First-principles data

Ba3PbSe4 (space group Pm-3m, cubic) by DFT-PBEsol (remark: doubtful: the cell and its end members may not have kept one structure) → alloy formation enthalpy from the Fm-3m parent compounds BaSe and PbSe 23.94 meV/atom